Calculated properties

A substitutional W impurity at the Al site in AlN (charge 0, spin 3/2, about Cs symmetry, nucleus: N with 3 Al at 1.87 to 1.89 Å and 1 W at 2.00 Å, 2.0 Å from the atom with the most spin, mean of 2 alike) was studied in DD-PBE0 on HSE06 geometries (remark: the ground state is unsure), where its a_iso(¹⁴N) equals -0.40 MHz, its nitrogen-14 anisotropic hyperfine parameter (A∥ − a)/2 equals 1.27 MHz, its quadrupolar coupling constant CQ for nitrogen-14 equals -0.57 MHz and its Voronoi spin population of the atom equals 0.123 electrons.
Within r²SCAN on HSE06 geometries, a substitutional Be impurity at the Ga site in GaN (charge 0, spin 1/2, about C3v symmetry, nucleus: N with 1 Be at 1.71 Å and 3 Ga at 1.95 to 1.97 Å, 3.31 Å from the atom with the most spin, mean of 3 alike) (remark: in a test radical the isotropic part was over 25% off the all-electron value) is found to have an a_iso(¹⁴N) of 1.92 MHz and a nitrogen-14 anisotropic hyperfine parameter (A∥ − a)/2 of 1.30 MHz.
A substitutional P impurity at the Si site paired with a substitutional P impurity at the Si site in Si₂N₂O (space group Cmc2₁) (charge -1, spin 1/2, about C1 symmetry, nucleus: N with 2 Si at 1.71 to 1.74 Å and 1 P at 1.73 Å, 1.73 Å from the atom with the most spin) was studied in DD-PBE0 on HSE06 geometries (remark: this charge is never the stable one), where its a_iso(¹⁴N) equals 2.15 MHz, its nitrogen-14 anisotropic hyperfine parameter (A∥ − a)/2 equals 3.16 MHz, its quadrupolar coupling constant CQ for nitrogen-14 equals -2.62 MHz and its Voronoi spin population of the atom equals 0.069 electrons.
Within HSE06 hybrid DFT, a substitutional Mg impurity at the B site paired with a substitutional Mg impurity at the B site in BN (space group F4̄3m) (charge -1, spin 1/2, about C2v symmetry, nucleus: N with 4 B at 1.55 to 1.57 Å, 5.15 Å from the atom with the most spin, mean of 2 alike) is found to have an a_iso(¹⁴N) of 1.43 MHz, a nitrogen-14 anisotropic hyperfine parameter (A∥ − a)/2 of 0.79 MHz, a quadrupolar coupling constant CQ for nitrogen-14 of -0.28 MHz, an electric field gradient asymmetry parameter of 0.03, a Voronoi spin population of the atom of 0.011 electrons and a l = 0 projected spin population in the atom's PAW sphere of 0.001 electrons.
A substitutional Cd impurity at the Si site in β-Si₃N₄ (space group P6₃/m) (charge 0, spin 1, about Cs symmetry, nucleus: N with 3 Si at 1.72 to 1.73 Å, 4.8 Å from the atom with the most spin, mean of 2 alike) was studied in r²SCAN on HSE06 geometries (remark: in a test radical the isotropic part was over 25% off the all-electron value), where its a_iso(¹⁴N) equals 2.07 MHz and its nitrogen-14 anisotropic hyperfine parameter (A∥ − a)/2 equals 1.72 MHz.
Within PBEsol on HSE06 geometries, a substitutional N impurity at the O site paired with a substitutional Ga impurity at the Mg site in MgO (charge -1, spin 1/2, about C4v symmetry, nucleus: N with 1 Ga at 1.90 Å and 5 Mg at 2.08 to 2.10 Å, part of the defect, 1.9 Å from the atom with the most spin) (remark: this charge is never the stable one) is found to have an a_iso(¹⁴N) of 27.2 MHz, a nitrogen-14 anisotropic hyperfine parameter (A∥ − a)/2 of 3.05 MHz, a quadrupolar coupling constant CQ for nitrogen-14 of 1.59 MHz and a Voronoi spin population of the atom of 0.062 electrons.
Within PBEsol on HSE06 geometries, an In monovacancy paired with a substitutional N impurity at the P site in InP (charge -2, spin 1/2, about Cs symmetry, nucleus: N with 3 In at 2.11 to 2.12 Å, part of the defect, 4.65 Å from the atom with the most spin) is found to have an a_iso(¹⁴N) of 0.71 MHz, a nitrogen-14 anisotropic hyperfine parameter (A∥ − a)/2 of 1.02 MHz, a quadrupolar coupling constant CQ for nitrogen-14 of -3.23 MHz and a Voronoi spin population of the atom of 0.023 electrons.